ωB97M-V/SMD//B3LYP-D4 gives the Si–Si bond of the Si cluster SiH(SiH₃)F–SiH₃ oxidized by aqueous H₂O₂ in the presence of F⁻ (3 extra waters included explicitly, relative to the preassociated etchant at 1 M, multistep oxidation path) (remark: this method missed its lab check) an electronic energy of the reactant complex relative to the separated reactants of -36.8 kJ/mol, an electronic energy of the intermediate relative to the separated reactants (adduct) of -34.4 kJ/mol, an electronic energy of the second transition state relative to the separated reactants (Si-O forms, Si-Si breaks, O-O breaks and 3 H transfers) of 6.6 kJ/mol and an electronic energy of the product complex relative to the separated reactants of -596.9 kJ/mol.
rev-vdW-DF2 gives the dissociation of adsorbed Al(CH₃)₂Cl into adsorbed Al(CH₃)₂ and Cl on Al/Co-terminated CoAl(110) with 14.3 preadsorbed Al atoms per nm² (surface cell area 0.91 nm²) (remark: this method missed its lab check on clean surfaces' barriers; an adsorbed state may be short-lived; further bonds break past the saddle) a reverse activation barrier from the separately adsorbed products of 0.04 eV.
r2SCAN+rVV10//rev-vdW-DF2 predicts that the surface reaction SiH₂I₂(a) → SiH₂I(a) + I(a) on the Si termination of NbSi₂(101̄2) in the presence of 13.7 preadsorbed Si atoms per nm² (surface cell area 1.53 nm²) (remark: not checked against measurements; the surface itself rearranges; the layer has a lower arrangement that the search missed) has a reaction energy (each species adsorbed separately) of -1.30 eV.
DD-PBE0 on HSE06 geometries predicts that Sr on Hf's site next to W on Hf's site in HfZrO4 [Pc] (polar orthorhombic phase, Hf and Zr in alternate (001) planes, charge +1, spin 1/2, about C1 symmetry, nucleus: Zr with 7 O at 2.02 to 2.33 Å, 2.1 Å from the atom with the most spin) (remark: this charge is never the stable one; the isotropic part is numerically unsure by about 3 MHz; the isotropic part lacks core polarization) has an isotropic ⁹¹Zr hyperfine coupling a of 14.7 MHz.
r2SCAN+rVV10 gives initially unpassivated tungsten (110) surface with sulfur adsorbed to an areal density of 14.2 atoms/nm² (0.85 nm² surface cell) (remark: a rebuilt layer, which a real surface needn't reach; from a provisional projection) a mean S-W ICOHP (added S bonded to 3 W) of -3.56 eV and a mean S-W bond order ICOBI (added S bonded to 3 W) of 0.59.
DD-PBE0 on HSE06 geometries gives a Nb atom occupying a Mg lattice site (Nb_Mg) in MgO (charge 0, spin 3/2, about Oh symmetry, nucleus: O with 5 Mg at 2.02 to 2.12 Å and 1 Nb at 2.21 Å, 2.21 Å from the atom with the most spin, mean of 6 alike) an isotropic ¹⁷O hyperfine coupling a of -0.14 MHz, an axial ¹⁷O hyperfine coupling b (A∥ = a + 2b) of 2.05 MHz, a quadrupole coupling eQVzz/h of ¹⁷O of -0.64 MHz and a net spin on the atom (in its Voronoi cell) of 0.101 electrons.
optB86b-vdW on r2SCAN geometries gives Nb on Al's site in TiAl3 [I4/mmm] (the lowest of the inequivalent sites, rich limits set by the pure elements or spontaneous vacancies, ignoring other compounds) (remark: not checked against measurements) a solution energy (Ti-rich, Nb from bulk Nb) of 0.06 eV and a solution energy (Al-rich, Nb from bulk Nb) of 0.60 eV.
DFT-HSE06 predicts that Li on Ga's site next to Si on Ga's site in wurtzite GaN [P63mc] (in its lowest form at each charge) (remark: not checked against measurements) has a relaxation volume (charge +1, Fermi level at the valence band top) of -1.9 Å³, a relaxation volume (charge +1, Fermi level at the conduction band bottom) of 4.2 Å³, a slope of the formation energy with tensile biaxial strain in the (001) plane (charge +1, Fermi level at the valence band top) of -14 meV/%, a slope of the formation energy with tensile strain under uniaxial stress along [100] (charge +1, Fermi level at the valence band top, minimum over orientations) of -39 meV/% and a slope of the formation energy with tensile strain under uniaxial stress along [100] (charge +1, Fermi level at the valence band top, maximum over orientations) of 19 meV/%.
DFT-r2SCAN predicts that F trapped at a vacancy of Ta in Ta4N5 [I4/m] (F next to 2 Ta and 3 N) has a shortest F-Ta distance of 2.09 Å, a shortest F-N distance of 2.17 Å and a distance of F from the nearest ideal Ta site (a vacated one) of 0.77 Å.
ωB97X-D3(BJ) predicts that the gas-phase adduct of RuCl₄ with HCOOH preceding protonolysis to Ru(HCOO)Cl₃ and HCl (singlet state) has a total Hirshfeld charge on the first reactant's atoms of -0.13 e.
DFT-HSE06 gives an O atom (bonded to 2 Si at 1.59 to 1.67 Å with an angle of 138°; 1.6 Å from the defect's centre; 0.1 Å into the Si from the Si/SiO2 interface at the channel's lower face) at a Si dangling bond (backed by two Si and one O) (charge +1; 1.0 Å into the Si from the Si/SiO2 interface at the channel's lower face) in a stack of Hf₀.₅Zr₀.₅O₂/SiO₂ bilayer on (001) silicon (remark: one small model of the interface) an intrinsic-atomic-orbital (IAO) charge of O (ground state) of -0.86 e.
DFT-HSE06 gives a Nb atom occupying a Ga lattice site (Nb_Ga) in luzonite AlGa₃As₄ [#215] (chemically ordered alloy) a distance from the Nb atom to its nearest neighbour, As (charge +1) of 2.51 Å, a displacement of the Nb atom from the lattice site (charge +1) of 0.02 Å, a distance from the Nb atom to its nearest neighbour, As (charge 0) of 2.54 Å and a displacement of the Nb atom from the lattice site (charge 0) of 0.01 Å.